Computed values

According to r²SCAN+DMFT at 300 K with a fixed double counting, paramagnetic, Fe5Ni5Si6 (iron nickel silicide) (No. 38) (double counting: fixed, bands: r2scan, kelvin: 300) has a paramagnetic DMFT band gap of 0.0 eV, a maximum persistent local moment μ_loc (one Cartesian component, paramagnetic DMFT) of 0.71 μB and a largest equal-time local moment along one axis in DMFT of 1.89 μB.
At the r²SCAN+U level, Mg7Mn5V4O16 (magnesium manganese vanadium oxide) (No. 115) shows a magnetization M of 0.41 μ_B/atom.